Simulation summary

We ran HSE on HfPd2Cu (space group P4/mmm) (remark: doubtful: it includes the strain energy of another functional's geometry) and found that its formation enthalpy is -0.58 eV per atom.

We ran MS0 on Y3ZrRh4 (space group P4/mmm) (remark: doubtful: it includes the strain energy of another functional's geometry) and found that its formation enthalpy is -0.86 eV per atom.

When CsNaZn2As2 (space group P4mm) is calculated with DFT-LDA (remark: doubtful: it includes the strain energy of another functional's geometry), the formation enthalpy is -0.39 eV per atom.

When LiSeAsS (space group Pm) is calculated with DFT-LDA, the formation enthalpy is -0.67 eV per atom.

We ran r²SCAN on Co4Al3Si (space group P4/mmm) and found that its formation enthalpy is -0.56 eV per atom.

When MgHgS2 (space group I-42d) is calculated with SOGGA, the formation enthalpy is -0.74 eV per atom.

We ran AM05 on Ti2Sn (space group P63/mmc) (remark: doubtful: it includes the strain energy of another functional's geometry) and found that its formation enthalpy is -0.40 eV per atom.

We ran r²SCAN on HfPdNiAl (space group F-43m) and found that its formation enthalpy is -0.72 eV per atom.